At the DFT (PBEsol) level, a (110) slab of ZrAlMoN₃ (zirconium aluminum molybdenum nitride) (I4mm) (6.5 Å film) shows a surface energy of 1.43 J/m2. According to hybrid DFT (HSE06), a (100) slab of UCuAs₂ (uranium copper arsenide) (P4/nmm) (3.9 Å film) (remark: doubtful: it includes the strain energy of another functional's geometry) has a surface energy of 1.11 J/m2. According to r²SCAN+rVV10+SOC, the (010) surface of K2Li2HfSe4 (C2/m) (6.0 Å film) (remark: doubtful: it includes the strain energy of another functional's geometry) has a surface energy of 0.68 J/m2. According to EAM (force field), the (110) surface of TaMo3 (Fm-3m) (11.2 Å film) has a surface energy of 2.21 J/m2. According to hybrid DFT (HSE06), a (001) slab of RhAu₈ intermetallic (I4/mmm) (8.1 Å film) (remark: doubtful: it includes the strain energy of another functional's geometry) has a surface energy of 1.11 J/m2. At the mBEEF level, a (100) slab of Ti₂RuB₂ (titanium ruthenium boride) (P4/mbm) (5.8 Å film) (remark: doubtful: it includes the strain energy of another functional's geometry) shows a surface energy of 3.60 J/m2. According to DFT (PBEsol), a (101) slab of Ta₄IrCo intermetallic (P4/mcc) (3.9 Å film) has a surface energy of 2.94 J/m2. At the EAM (force field) level, a (110) slab of Mg₅Zr₄ intermetallic (I4/mmm) (13.9 Å film) shows a surface energy of 1.82 J/m2. According to MS1, a (100) slab of Sc₂Y₂CSb₂ (I4/mmm) (11.1 Å film) (remark: doubtful: it includes the strain energy of another functional's geometry) has a surface energy of 1.08 J/m2. According to EAM (force field), a (001) slab of Ti₂TaW₂Mo₄ intermetallic (C2/m) (13.4 Å film) has a surface energy of 1.72 J/m2. At the rSCAN level, a (010) slab of NaLiTe (sodium lithium telluride) (Pnma) (4.6 Å film) (remark: doubtful: it includes the strain energy of another functional's geometry) shows a surface energy of 0.39 J/m2. According to DFT (r2SCAN), a (110) slab of Ti₃Ru intermetallic (Fm3̄m) (11.0 Å film) has a surface energy of 2.09 J/m2. At the DFT (PBEsol) level, a (100) slab of CeIr₂Sn₂ intermetallic (P4/nmm) (6.6 Å film) shows a surface energy of 1.32 J/m2. At the DFT (r2SCAN) level, a (110) slab of trichromium dicarbide (Cmcm) (8.0 Å film) shows a surface energy of 3.08 J/m2. At the DFT (r2SCAN) level, a (100) slab of Ti₂Pt₂In intermetallic (P4/mbm) (3.7 Å film) shows a surface energy of 1.84 J/m2. According to DFT (PBEsol), a (100) slab of CaRb₂Cl₂I₂ (I4/mmm) (8.0 Å film) has a surface energy of 0.20 J/m2.